Calculated properties

We ran LAK on substitutional zinc on the cadmium site (next to 4 Se) in Cd4 Hg1 S3 Se2 [Cm, No. 8] (on 1 of 12 sublattice sites) (remark: doubtful: it includes the strain energy of another functional's geometry) and found that its substitution energy is -0.2 eV. We ran LDA on a (001)-oriented surface of Al1 Ga2 In1 Se6 [C2/c, No. 15] (d_slab = 9.8 Å) and found that its ionisation energy is 6.1 eV. When substitutional lead on the indium site in Al1 Ga1 In2 Te4 [I4̄2m, No. 121] (on 1 of 8 sublattice sites) is calculated with HSE06 (remark: doubtful: it includes the strain energy of another functional's geometry), the substitution energy is 0.4 eV. When a neutral hydrogen interstitial in Ce1 N2 Sr1 [R3̄m, No. 166] (supercell size: 28 atoms, reference: pure elements) is calculated with PBEsol, the formation enthalpy is 0.2 eV. When substitutional germanium on the gallium site in a sheet of F1 Ga1 S1 (on 1 of 12 sublattice sites) is calculated with PBEsol, the ionisation energy is 6.3 eV. When a (110)-oriented surface of Co5 Si1 [P4/mmm, No. 123] (d_slab = 5.4 Å) is calculated with PBEsol, the near-Fermi-level density of states (DOS, window half-width ≈ 0.2 eV) is 1.221 states/eV per atom, the spin polarization near the Fermi level is -65.50 % and the maximum site-projected spin moment is 1.897 μB. When a (10-11) film of Ta6Mo (about 8 Å thick ({653} on the underlying cubic axes), with V for the outermost Ta) is calculated with r²SCAN, the magnetic moment is 0.3 Bohr magnetons per atom. We ran PET-OMAD-S (machine-learned potential) on Y substituting for Ca in Ca2MgCu4Si3 [C222] (1 in 6) and found that its substitution energy is -0.9 eV.